Computed values

- SrCaBN2Cl (Pnma), element: Cl: r2SCAN E_f(V_Cl) at the surface 4.85 eV
- MgS (0001) (P6_3/mmc): r2SCAN γ_surf 0.33 J/m2
- CaPbS2 (Fd-3m): r²SCAN+rVV10 density ρ 5.23 g cm⁻³, decomposition energy (negative if stable) 24 meV/atom, E_coh 4.42 eV atom⁻¹
- Li24CuZn7P4 (0001) (P3m1): r2SCAN (remark: on the first side of (0001), next to Cu, Li and Zn) dissociation barrier of adsorbed N2 (r2SCAN) 0.91 eV, r2SCAN transition-state energy for N2 dissociation -0.08 eV, final-state energy for N2 dissociation onto adjacent sites (r2SCAN) -0.96 eV
- In7SiCAs7S32 (P1): r²SCAN+rVV10 modulus of rigidity (G) 13 GPa, Young's modulus of elasticity 34 GPa
- SbBr3 (R-3), tin substituting for antimony (Sn_Sb): r²SCAN+rVV10, against HSE06's band edges depth of the impurity acceptor level above the top of the valence band 1.47 eV, deepest defect transition level, from the nearer of the VBM and CBM 1.47 eV
- CsLiZn3Al2Te7 (P2221): HSE06+D3 atomic volume 29.5 Å^3/atom
- RhAg12Au7Zn8 (R3m): r2SCAN bulk modulus 116 GPa
- Cr3(BO3)2 (Pnnm): HSE06 theoretical VBM–CBM gap 3.70 eV
- ordered Cs0.5Na0.5Se (010) (Pmc2_1): band alignment in G0W0 (on r²SCAN's bands) ionization energy (G0W0) 3.90 eV, G0W0 electron affinity of the most stable surface 0.98 eV
- ordered Sr0.5Ca0.5O2 (C2): r²SCANh theoretical min. direct gap 5.21 eV, theoretical SOC-corrected band gap 4.71 eV, density ρ 3.85 g cm⁻³, decomposition energy (negative if stable) 20 meV/atom
- ordered Ta0.5Nb0.5 (131) (Cmmm): r2SCAN γ_surf 2.68 J/m2
- CrVN2 (P6_3/mmc): r2SCAN atomic volume 8.7 Å^3/atom
- Ba2ScWO5N (I4mm): r2SCAN net magnetization 0.00 μB/atom
- NaLi4Mg4Zn5BeAl5Te20 (P1), (312) surface: r2SCAN γ_surf 0.40 J/m2
- Dy2Ge3O9 (P-1): r2SCAN density ρ 7.07 g cm⁻³, decomposition energy (negative if stable) 52 meV/atom